DFT results

crystal; symmetry; case; theory; result
orthorhombic TiPtSi; Pnma; -; PET-OMat-S (machine-learned potential); cell volume per atom 15 A^3/atom
trigonal ordered WS0.25Se1.75; P3m1; biaxially strained by +1% in the (0001) plane; PBE+D3(BJ); cell volume per atom 20 A^3/atom
tetragonal CsTlF2; P4/mmm; -; DFT (PBEsol); E_form -2.1 eV/atom
trigonal cadmium(II) sulfide; P3_121; at the lattice parameters of HgS; DFT (PBE); "mean distance to the closest neighbouring atom 2.770 Å; mean bond length between the Cd site and its 6 nearest neighbours 2.809 Å"